Computed values

When an Er-on-Si substitution (Er<sub>Si</sub>) in β-silicon nitride (charge state -1, free-carrier scattering neglected, directionally averaged) is calculated with PBEsol (partly with r2SCAN force constants) + T-matrix and Boltzmann transport (remark: the same calculation in r2SCAN missed its lab check on dopants that give free carriers; the defect's scattering is probably a little low; this method makes the pure crystal's conductivity far too high; a defect's relative effect may be much too large), the threshold defect concentration (10% decrease in lattice thermal conductivity κ<sub>lat</sub>, 300 K) is 1.6e+18 cm⁻³ and the threshold defect concentration (50% decrease in lattice thermal conductivity κ<sub>lat</sub>, 300 K) is 2.4e+19 cm⁻³.
When a N-on-O substitution (N<sub>O</sub>) in beta-gallia (three-coordinate oxygen site (two Ga_tet neighbors), defect charge +1, N relaxed off-center, electron–phonon scattering not included, isotropic average) is calculated with r2SCAN + T-matrix and Boltzmann transport (remark: this method missed its lab check on dopants that give free carriers; the defect's scattering is probably a little low), the threshold defect concentration (10% decrease in lattice thermal conductivity κ<sub>lat</sub>, 300 K) is 9.2e+19 cm⁻³.
We ran r2SCAN + T-matrix and Boltzmann transport on an interstitial O atom (O<sub>i</sub>) in 4H-silicon carbide (P6<sub>3</sub>mc) (4H, charge q = 0, isotropic average) (remark: this method missed its lab check; rough, as an atom is too loosely held to be harmonic; its structure depends on the supercell's size) and found that its threshold defect concentration (10% decrease in lattice thermal conductivity κ<sub>lat</sub>, 300 K) is 1.2e+19 cm⁻³ and its threshold defect concentration (50% decrease in lattice thermal conductivity κ<sub>lat</sub>, 300 K) is 2.2e+20 cm⁻³.
When As on Al's site in alpha-Al2O3 (R-3c) (charge +2, no free-carrier scattering, averaged over directions) is calculated with PBEsol (partly with r2SCAN force constants) + T-matrix and Boltzmann transport (remark: the same calculation in r2SCAN missed its lab check on dopants that give free carriers; the defect's scattering is probably a little low), the threshold defect concentration (10% decrease in lattice thermal conductivity κ<sub>lat</sub>, 300 K) is 5.1e+19 cm⁻³ and the threshold defect concentration (50% decrease in lattice thermal conductivity κ<sub>lat</sub>, 300 K) is 9.5e+20 cm⁻³.